Computed values

With MACE-MPA-0 (machine-learned potential), we obtain for Fe3 Ni2 (space group Immm, No. 71) a VRH shear modulus G of 65.74 GPa, a Young's modulus (Voigt–Reuss–Hill average) of 173.0 GPa, a VRH Poisson's ratio of 0.316, a longitudinal sound speed in the polycrystalline material of 5.455 km s⁻¹, a speed of sound (shear waves, polycrystal) of 2.830 km s⁻¹ and a θD from elastic constants of 417.4 K. In the lab, Fe0.60Ni0.40 (alloy, Fm-3m) shows a shear modulus of 72 GPa (paramagnetic-state modulus). Calculations on Hg2Zn5S4Se3 (space group R3m) with DFT (PBEsol) yield a VRH shear modulus G of 24.54 GPa, a Young's modulus (Voigt–Reuss–Hill average) of 65.41 GPa, an elastic stiffness coefficient c11 of 95.19 GPa, an elastic stiffness coefficient c12 of 48.68 GPa, an elastic stiffness coefficient c13 of 44.12 GPa and an elastic stiffness coefficient c33 of 126.7 GPa. With PET-OMat-S (machine-learned potential), we obtain for C2 Mo1 V1 (space group P6₃/mmc, No. 194) a VRH shear modulus G of 196.4 GPa, a Young's modulus (Voigt–Reuss–Hill average) of 487.8 GPa, an elastic stiffness coefficient c11 of 543.3 GPa, an elastic stiffness coefficient c12 of 147.9 GPa, an elastic stiffness coefficient c13 of 194.8 GPa and an elastic stiffness coefficient c33 of 701.5 GPa. Calculations on Cd1 Li2 S2 Se1 Si1 Te1 (space group P1, No. 1) with PET-MAD-S 1.6 (machine-learned potential) yield a VRH shear modulus G of 17.65 GPa, a Young's modulus (Voigt–Reuss–Hill average) of 45.95 GPa, a highest zone-center phonon frequency of the computed cell of 500.8 cm-1, a mixing energy relative to Li₂CdSiSe₃Te and Li₂CdSiS₃Te in the Cm structure of -2.039 meV per atom, a VRH Poisson's ratio of 0.302 and a longitudinal sound speed in the polycrystalline material of 4.069 km s⁻¹. Calculations on MgCdHg2Se4 (space group I-42m) with DFT (PBEsol) yield a VRH shear modulus G of 14.51 GPa, a Young's modulus (Voigt–Reuss–Hill average) of 39.71 GPa, an elastic stiffness coefficient c11 of 61.67 GPa, an elastic stiffness coefficient c12 of 45.64 GPa and an elastic stiffness coefficient c13 of 44.65 GPa. With PET-OMAD-S (machine-learned potential), we obtain for Be2 Mg1 S5 Zn2 (space group R3m, No. 160) a VRH shear modulus G of 32.53 GPa, a Young's modulus (Voigt–Reuss–Hill average) of 85.44 GPa, an elastic stiffness coefficient c11 of 124.9 GPa, an elastic stiffness coefficient c12 of 49.79 GPa, an elastic stiffness coefficient c13 of 44.64 GPa and an elastic stiffness coefficient c33 of 160.4 GPa. Calculations on Al1 K1 O4 Si1 (space group I4̄, No. 82) with MACE-MPA-0 (machine-learned potential) yield a VRH shear modulus G of 17.83 GPa, a Young's modulus (Voigt–Reuss–Hill average) of 48.21 GPa, an elastic stiffness coefficient c11 of 118.3 GPa, an elastic stiffness coefficient c12 of 7.57 GPa, an elastic stiffness coefficient c13 of 37.05 GPa and an elastic stiffness coefficient c33 of 89.17 GPa. With DFT (r2SCAN), we obtain for CdSiPAs (space group I212121) a VRH shear modulus G of 38.50 GPa, a Young's modulus (Voigt–Reuss–Hill average) of 98.79 GPa, a VRH Poisson's ratio of 0.283, a longitudinal sound speed in the polycrystalline material of 5.293 km s⁻¹ and a speed of sound (shear waves, polycrystal) of 2.913 km s⁻¹. Calculations on K2 O4 P1 Tl1 (space group Imm2, No. 44) with MACE-MPA-0 (machine-learned potential) yield a VRH shear modulus G of 11.66 GPa, a Young's modulus (Voigt–Reuss–Hill average) of 31.21 GPa, a VRH Poisson's ratio of 0.338, a longitudinal sound speed in the polycrystalline material of 3.328 km s⁻¹, a speed of sound (shear waves, polycrystal) of 1.646 km s⁻¹ and a θD from elastic constants of 209.1 K. Calculations on In4NPAs2 (space group P3m1) with GFN1-xTB (tight binding) yield a VRH shear modulus G of 11.11 GPa, a Young's modulus (Voigt–Reuss–Hill average) of 31.31 GPa, an elastic stiffness coefficient c11 of 78.65 GPa, an elastic stiffness coefficient c12 of 46.31 GPa, an elastic stiffness coefficient c13 of 40.58 GPa and an elastic stiffness coefficient c33 of 102.3 GPa. Calculations on O4 Si1 W1 (space group I4₁md, No. 109) with MACE-MPA-0 (machine-learned potential) yield a VRH shear modulus G of 75.69 GPa, a Young's modulus (Voigt–Reuss–Hill average) of 202.8 GPa, an elastic stiffness coefficient c11 of 382.5 GPa, an elastic stiffness coefficient c12 of 43.11 GPa, an elastic stiffness coefficient c13 of 149.2 GPa and an elastic stiffness coefficient c33 of 514.8 GPa. With SevenNet-l3i5 (machine-learned potential), we obtain for Ag1 Al5 (space group P1̄, No. 2) a VRH shear modulus G of 10.21 GPa, a Young's modulus (Voigt–Reuss–Hill average) of 29.12 GPa, a VRH Poisson's ratio of 0.426, a longitudinal sound speed in the polycrystalline material of 4.454 km s⁻¹, a speed of sound (shear waves, polycrystal) of 1.601 km s⁻¹ and a θD from elastic constants of 211.2 K. Calculations on Ag3 Cs1 Se2 (space group P3̄m1, No. 164) with PET-MAD-S 1.6 (machine-learned potential) (remark: doubtful: it relaxed to a cell whose proportions differ from the given one's by over 8%) yield a VRH shear modulus G of 6.66 GPa, a Young's modulus (Voigt–Reuss–Hill average) of 16.87 GPa, an elastic stiffness coefficient c11 of 27.59 GPa, an elastic stiffness coefficient c12 of 8.61 GPa, an elastic stiffness coefficient c13 of 10.71 GPa and an elastic stiffness coefficient c33 of 10.16 GPa. With MACE-MPA-0 (machine-learned potential), we obtain for Cu3 Ni4 Pd1 (space group R3̄m, No. 166) a VRH shear modulus G of 71.86 GPa, a Young's modulus (Voigt–Reuss–Hill average) of 188.1 GPa, an elastic stiffness coefficient c11 of 293.6 GPa, an elastic stiffness coefficient c12 of 120.4 GPa, an elastic stiffness coefficient c13 of 87.87 GPa and an elastic stiffness coefficient c33 of 297.8 GPa. With MACE-MPA-0 (machine-learned potential), we obtain for Ir1 Pt3 Rh4 (space group R3̄m, No. 166) a VRH shear modulus G of 120.1 GPa, a Young's modulus (Voigt–Reuss–Hill average) of 315.2 GPa, an elastic stiffness coefficient c11 of 457.4 GPa, an elastic stiffness coefficient c12 of 201.6 GPa, an elastic stiffness coefficient c13 of 183.1 GPa and an elastic stiffness coefficient c33 of 475.2 GPa. Calculations on Ga1 Mo2 Ni1 (space group F4̄3m, No. 216) with PET-OMat-S (machine-learned potential) yield a VRH shear modulus G of 28.18 GPa, a Young's modulus (Voigt–Reuss–Hill average) of 80.57 GPa, an elastic stiffness coefficient c11 of 198.2 GPa, an elastic stiffness coefficient c12 of 186.3 GPa, an elastic stiffness coefficient c44 of 67.94 GPa and a VRH Poisson's ratio of 0.429. With PET-OMat-S (machine-learned potential), we obtain for Fe1 Te4 Zn3 (space group P4̄2m, No. 111) a VRH shear modulus G of 21.86 GPa, a Young's modulus (Voigt–Reuss–Hill average) of 56.44 GPa, a highest zone-center phonon frequency of the computed cell of 207.7 cm-1, a VRH Poisson's ratio of 0.291, a longitudinal sound speed in the polycrystalline material of 3.708 km s⁻¹ and a speed of sound (shear waves, polycrystal) of 2.014 km s⁻¹. With MACE-MPA-0 (machine-learned potential), we obtain for CdGa2O4 (space group Imma) a VRH shear modulus G of 60.62 GPa, a Young's modulus (Voigt–Reuss–Hill average) of 161.4 GPa, a highest zone-center phonon frequency of the computed cell of 637.4 cm-1, a VRH Poisson's ratio of 0.332, a longitudinal sound speed in the polycrystalline material of 6.168 km s⁻¹ and a speed of sound (shear waves, polycrystal) of 3.097 km s⁻¹. With EAM (force field), we obtain for Ag2 Ti1 (space group P6/mmm, No. 191) a VRH shear modulus G of 31.44 GPa, a Young's modulus (Voigt–Reuss–Hill average) of 86.51 GPa, an elastic stiffness coefficient c11 of 174.0 GPa, an elastic stiffness coefficient c12 of 101.1 GPa, an elastic stiffness coefficient c13 of 66.47 GPa and an elastic stiffness coefficient c33 of 230.5 GPa. With PET-OMAD-S (machine-learned potential), we obtain for Ca1 O3 Zr1 (space group R3c, No. 161) a VRH shear modulus G of 71.66 GPa, a Young's modulus (Voigt–Reuss–Hill average) of 184.8 GPa, an elastic stiffness coefficient c11 of 273.5 GPa, an elastic stiffness coefficient c12 of 122.0 GPa, an elastic stiffness coefficient c13 of 95.74 GPa and an elastic stiffness coefficient c33 of 181.0 GPa. In experiments on Ca1 O3 Zr1 (Pnma), the Young's modulus is 180 GPa (ceramic). With PET-OMAD-S (machine-learned potential), we obtain for ordered Ba₀.₅Ca₀.₅CuGa (space group P3̄m1, No. 164) a VRH shear modulus G of 16.92 GPa, a Young's modulus (Voigt–Reuss–Hill average) of 45.22 GPa, an elastic stiffness coefficient c11 of 81.54 GPa, an elastic stiffness coefficient c12 of 30.55 GPa, an elastic stiffness coefficient c13 of 32.50 GPa and an elastic stiffness coefficient c33 of 63.24 GPa. Calculations on HfPtNiGa (space group P-6m2) with PET-OMat-S (machine-learned potential) yield a VRH shear modulus G of 58.85 GPa, a Young's modulus (Voigt–Reuss–Hill average) of 157.9 GPa, an elastic stiffness coefficient c11 of 244.8 GPa, an elastic stiffness coefficient c12 of 142.9 GPa, an elastic stiffness coefficient c13 of 110.4 GPa and an elastic stiffness coefficient c33 of 277.6 GPa. With PET-MAD-S 1.6 (machine-learned potential), we obtain for Nb1 Ta4 W1 (space group P4/mmm, No. 123) a VRH shear modulus G of 42.96 GPa, a Young's modulus (Voigt–Reuss–Hill average) of 117.1 GPa, an elastic stiffness coefficient c11 of 191.8 GPa, an elastic stiffness coefficient c12 of 120.2 GPa, an elastic stiffness coefficient c13 of 119.7 GPa and an elastic stiffness coefficient c33 of 183.5 GPa. With DFT (PBEsol), we obtain for CdGaSbTe (space group R3m) a VRH shear modulus G of 21.33 GPa, a Young's modulus (Voigt–Reuss–Hill average) of 55.31 GPa, an elastic stiffness coefficient c11 of 75.54 GPa, an elastic stiffness coefficient c12 of 29.26 GPa, an elastic stiffness coefficient c13 of 27.24 GPa and an elastic stiffness coefficient c33 of 90.12 GPa. Calculations on Hf3 In1 N1 (space group Pm3̄m, No. 221) with DFT (PBEsol) yield a VRH shear modulus G of 13.95 GPa, a Young's modulus (Voigt–Reuss–Hill average) of 40.65 GPa, an elastic stiffness coefficient c11 of 165.8 GPa, an elastic stiffness coefficient c12 of 154.0 GPa, an elastic stiffness coefficient c44 of 24.55 GPa and a VRH Poisson's ratio of 0.457. Calculations on PbCd5Se6 (space group R3) with SevenNet-0 (machine-learned potential) yield a VRH shear modulus G of 8.66 GPa, a Young's modulus (Voigt–Reuss–Hill average) of 24.18 GPa, an elastic stiffness coefficient c11 of 49.57 GPa, an elastic stiffness coefficient c12 of 32.71 GPa, an elastic stiffness coefficient c13 of 32.60 GPa and an elastic stiffness coefficient c33 of 54.52 GPa. Calculations on TaIrCu (space group Imm2) with SevenNet-0 (machine-learned potential) yield a VRH shear modulus G of 39.86 GPa, a Young's modulus (Voigt–Reuss–Hill average) of 112.5 GPa, a VRH Poisson's ratio of 0.411, a longitudinal sound speed in the polycrystalline material of 4.022 km s⁻¹, a speed of sound (shear waves, polycrystal) of 1.562 km s⁻¹ and a θD from elastic constants of 214.8 K. Calculations on Ge2 Ir1 La1 Pd1 (space group I4̄m2, No. 119) with SevenNet-0 (machine-learned potential) yield a VRH shear modulus G of 25.74 GPa, a Young's modulus (Voigt–Reuss–Hill average) of 71.66 GPa, an elastic stiffness coefficient c11 of 151.9 GPa, an elastic stiffness coefficient c12 of 74.61 GPa, an elastic stiffness coefficient c13 of 97.64 GPa and an elastic stiffness coefficient c33 of 159.1 GPa. With PET-OMAD-S (machine-learned potential), we obtain for La4 O1 (space group Pm3̄m, No. 221) a VRH shear modulus G of 20.77 GPa, a Young's modulus (Voigt–Reuss–Hill average) of 56.42 GPa, an elastic stiffness coefficient c11 of 112.3 GPa, an elastic stiffness coefficient c12 of 43.24 GPa, an elastic stiffness coefficient c44 of 14.59 GPa and a VRH Poisson's ratio of 0.358. With DFT (PBEsol), we obtain for ordered Rb₂PdAs₁.₅P₀.₅ (space group Pm, No. 6) a VRH shear modulus G of 11.43 GPa, a Young's modulus (Voigt–Reuss–Hill average) of 29.12 GPa, a highest zone-center phonon frequency of the computed cell of 386.6 cm-1, a mixing energy relative to Rb₂PdP₂ and Rb₂PdAs₂ in the Cmcm structure of 2.479 meV per atom, a VRH Poisson's ratio of 0.275 and a longitudinal sound speed in the polycrystalline material of 2.835 km s⁻¹. With PET-OMAD-S (machine-learned potential), we obtain for Hf1 N3 Nb1 V1 (space group Cm, No. 8) a VRH shear modulus G of 184.2 GPa, a Young's modulus (Voigt–Reuss–Hill average) of 453.4 GPa, a VRH Poisson's ratio of 0.231, a longitudinal sound speed in the polycrystalline material of 7.330 km s⁻¹, a speed of sound (shear waves, polycrystal) of 4.336 km s⁻¹ and a θD from elastic constants of 657.4 K. Calculations on In3GaAl2As6 (space group P3m1) with DFT (PBEsol) yield a VRH shear modulus G of 30.64 GPa, a Young's modulus (Voigt–Reuss–Hill average) of 78.84 GPa, an elastic stiffness coefficient c11 of 105.2 GPa, an elastic stiffness coefficient c12 of 44.72 GPa, an elastic stiffness coefficient c13 of 31.82 GPa and an elastic stiffness coefficient c33 of 126.6 GPa.